Calculated properties

formula & system & method & mean Bader charge of Hf [e] & mean Bader charge of Zr [e] & mean Bader charge of O [e] \\
\hline
orthorhombic Hf$_{0.5}$Zr$_{0.5}$O$_2$ (space group Pbca, antipolar) & lattice-matched to the polar phase's (101) plane under +2% biaxial strain, own minimum-energy orientation, cation disorder from a single Hf$_{16}$Zr$_{16}$O$_{64}$ SQS & r²SCAN+rVV10 & 2.74 & 2.69 & -1.36 \\